Computed values

r2SCAN+U+rVV10 predicts that MnBe₂I₈ [C2/m, #12] has a calculated band gap with SOC of 0.00 eV. DFT (r2SCAN) gives Zn₄Au₂Y [Cmmm, #65] a calculated band gap with SOC of 0.00 eV. DFT (r2SCAN) predicts that AuY₄Se₂S [P2/m, #10] has a calculated band gap with SOC of 0.00 eV. r2SCAN+rVV10 predicts that NbCu₂Cs₂Te₄ [C222, #21] has a calculated band gap with SOC of 0.00 eV. DFT (r2SCAN) predicts that Ti5GaTe2 [I4/mcm] has a calculated band gap with SOC of 0.00 eV. r2SCAN+rVV10 gives Bi₃La [Cmcm, #63] a calculated band gap with SOC of 0.00 eV. hybrid DFT (HSE06) gives Hf₁₅SiO₃₂ [P1, #1] a calculated band gap with SOC of 6.05 eV. DFT (r2SCAN) predicts that Be₂WTa₂ [P4/mbm, #127] has a calculated band gap with SOC of 0.00 eV. DFT (r2SCAN) predicts that Ni₉HfY₂ [R3̄m, #166] has a calculated band gap with SOC of 0.00 eV. DFT (r2SCAN) predicts that La2Mg4PdPt [Amm2] has a calculated band gap with SOC of 0.00 eV. DFT (r2SCAN) gives ZrHfSi [Ima2, #46] a calculated band gap with SOC of 0.00 eV. hybrid DFT (HSE06) predicts that AcLuSe₂ [R3̄m, #166] has a calculated band gap with SOC of 0.00 eV. hybrid DFT (HSE06) gives Pd2Te3Se [C2/m] a calculated band gap with SOC of 0.00 eV. hybrid DFT (HSE06) gives Zr2CoNiSb2 [I-42d] a calculated band gap with SOC of 0.00 eV. r2SCAN+rVV10 predicts that Y₆Si₂SbSe₃ [C2/m, #12] has a calculated band gap with SOC of 0.00 eV. DFT (r2SCAN) predicts that Sn₃CuNb₁₂ [Pmmm, #47] has a calculated band gap with SOC of 0.00 eV.